A defect pair of O on the N site and C on the N site in wurtzite aluminum nitride [No. 186] (charge -1, spin 1/2, about Cs symmetry, nucleus: Al with 4 N at 1.87 to 1.90 Å, 3.13 Å from the atom with the most spin, mean of 2 alike) was studied in DD-PBE0 on HSE06 geometries (remark: this charge is never the stable one), where its aluminum-27 nuclear quadrupole coupling eQV_zz/h equals 1.93 MHz and its net unpaired spin inside the atomic Voronoi polyhedron equals 0.010 electrons.